Computed values

In3Se3Br [P3m1]; r2SCAN+rVV10; density 5.16 g/cm^3; decomposition energy ΔEd (compound minus competing phases) 28 meV per atom; cohesive energy 3.21 eV/atom
tetragonal KAgI2 [I4/mcm]; PBEsol; formation energy from the elements -0.82 eV/atom
kesterite Cu2MgSnS4; r2SCAN; mean atomic volume 20.5 Å^3/atom
NaLiZrF6 [P-31m]; r2SCAN; mean atomic volume 12.3 Å^3/atom
tetragonal CsNaTe [P4/nmm]; G0W0 with spin-orbit coupling; calculated band gap Eg 3.61 eV
LaB3O6 [C2/c]; r2SCAN; density 4.20 g/cm^3; decomposition energy ΔEd (compound minus competing phases) 6 meV per atom; cohesive energy 6.93 eV/atom [measured: density = 4.2 g/cm³ (single crystal, X-ray density, X-ray diffraction)]
PtInAl [R-3m]; PBEsol; mean atomic volume 19.3 Å^3/atom
rhombohedral KICl2 [R-3m]; PBE; density 2.27 g/cm^3; decomposition energy ΔEd (compound minus competing phases) 19 meV per atom; cohesive energy 2.37 eV/atom
hexagonal Zr5Tl3Sb [P63/mcm]; a learned potential, Reuss's bound at 300 K, on a structure that the potential relaxed and DFT didn't; MLFF Reuss bound on the bulk modulus at room temperature 99.7 GPa
orthorhombic GaTeF [Pnnm]; r2SCAN+rVV10; mean atomic volume 22.9 Å^3/atom
orthorhombic Li3La [Cmcm]; r2SCAN; maximum zone-center phonon frequency without the nonanalytic correction 317 1/cm; frequency of the lowest-lying optical mode 33 1/cm; in-phase vibration frequency of La and its periodic replicas 53 1/cm
rhombohedral Ti5AlC3H [R3m]; r2SCAN (remark: the magnetic order is undecided); magnetic moment per atom 0.07 μB/atom
tetragonal Zr4ZnP [P4/mcc]; r2SCAN; formation energy from the elements -0.68 eV/atom
orthorhombic PbZrS3 [Pnma]; PBEsol; high-frequency dielectric constant 13.36; frequency of the lowest-lying optic mode at the zone centre 24 1/cm; max. Gamma-point phonon frequency (incl. LO/TO splitting) 397 1/cm; mean infrared-active phonon frequency 96 1/cm
cubic perovskite CsCaH3; HSE06; calculated lowest direct bandgap 4.29 eV
AgInHfBr6 [R3]; vdW-DF-cx; mean atomic volume 30.2 Å^3/atom
monoclinic Ge2(OH)Br [Cm]; r2SCAN+rVV10; effective hole mass mh* along the direction of largest mass 2.41 m_e; energy separation to the next band at the valence band maximum 0.32 eV; minimum interband spacing to the next-higher band over near-edge electron states 0.71 eV; closest approach in energy of the top valence band to the next lower band around the VBM 0.23 eV; average in-plane me* 0.05 m_e
trigonal Lu2NCl2 [P-3m1]; r2SCAN+rVV10, for the best-conducting or the mean polarisation; ħω at interband Im ε = 1 (best-conducting or mean polarization) 1.40 eV; lowest plasmon energy (best-conducting or mean polarization) 2.15 eV
PdBrF [P21]; HSE06; calculated band gap Eg 2.03 eV
hexagonal Y2ZnGa2O7 [P63mc]; DD-r2SCANH with spin-orbit coupling; energy by which the lowest direct gap exceeds the band gap with the DD-r2SCANH functional 0.21 eV
tetragonal BeNH [P4/nmm]; rev-vdW-DF2; formation energy from the elements -0.85 eV/atom
orthorhombic Ca4Cu3IrN4 [Cmmm]; r2SCAN; ρ(300 K) 7.6 uOhm cm
hexagonal ThPtIn [P-62m]; phonons alone in PBEsol, at 300 K; 300 K mean free path of conduction electrons 7.3 nm
KInCl3F [Pmmn]; r2SCAN; mean atomic volume 28.1 Å^3/atom